Simulation summary

Compound	System	Theory	Remark	Result
reaction Ru(C2H5)Cp(CO)2* + O* → Ru(C2H4)Cp(CO)2* + OH* on Ru(0001)	-	harmonic transition-state theory on rev-vdW-DF2	this method missed its lab check on barriers	log10 k_fwd (s⁻¹ per site, unit coverages) at 200 °C -3.4; log10 k_fwd (s⁻¹ per site, unit coverages) at 300 °C -0.6; log10 k_fwd (s⁻¹ per site, unit coverages) at 400 °C 1.3; log10 k_b (s⁻¹ per site, unit coverages) at 300 °C -8.9
*N₂H₄ → *NH₂NH + *H on Mo(110) predosed with bromine to 6.2 atoms nm⁻²	slab area 1.12 × 10⁻¹⁴ cm² per cell	harmonic transition-state theory on optB88-vdW//rev-vdW-DF2	the same calculation in rev-vdW-DF2 missed its lab check on clean surfaces' barriers	log10 of the forward rate coefficient in s⁻¹ at 200 °C 6.4; log10 of the forward rate coefficient in s⁻¹ at 300 °C 7.5; log10 of the forward rate coefficient in s⁻¹ at 400 °C 8.4; log10 k_b (s⁻¹ per site, unit coverages) at 300 °C -1.5
elementary step CCC* → C2* + C* on Al-terminated θ-phase CuAl₂(001)	-	harmonic transition-state theory on optB88-vdW//rev-vdW-DF2	the same calculation in rev-vdW-DF2 missed its lab check on barriers; the surface itself rearranges; a much lower path may exist	log10 of the forward rate coefficient in s⁻¹ at 200 °C -1.4; log10 of the forward rate coefficient in s⁻¹ at 300 °C 1.2; log10 of the forward rate coefficient in s⁻¹ at 400 °C 3.0; log10 k_b (s⁻¹ per site, unit coverages) at 300 °C 1.6
the reaction cyclo[CH2CHCHCHCHCH]* → C6H6* + H* on Rh(111) precovered with 7.9 CO per nm²	1.01 nm² cell	harmonic transition-state theory on RPBE//rev-vdW-DF2	-	log10 of the forward rate coefficient in s⁻¹ at 200 °C 9.4; log10 of the forward rate coefficient in s⁻¹ at 300 °C 10.0; log10 of the forward rate coefficient in s⁻¹ at 400 °C 10.5; log10 k_b (s⁻¹ per site, unit coverages) at 300 °C 4.7
the reaction Me-amd* → CH3NC(CH3)NCH2* + H* on Ir(111)	Me-amd: N,N'-dimethylacetamidinate	harmonic transition-state theory on r2SCAN+rVV10//rev-vdW-DF2	the same calculation in rev-vdW-DF2 missed its lab check on barriers	log10 of the forward rate coefficient in s⁻¹ at 200 °C 7.5; log10 of the forward rate coefficient in s⁻¹ at 300 °C 8.5; log10 of the forward rate coefficient in s⁻¹ at 400 °C 9.2; log10 k_b (s⁻¹ per site, unit coverages) at 300 °C 3.7